Computed values

According to DFT (r2SCAN), LiGeSbO$_5$ [C2/c] has an average electron effective mass of 0.42 m0.

According to r²SCAN+rVV10 shifted to the HSE06 gap, PdBr4Cl [P-1] has a n(589 nm) at 38° from the b axis of 2.78, a 589 nm refractive index along an indicatrix axis inclined at 54° to a of 3.13 and a RI at 589 nm (35° from the c axis) of 4.16.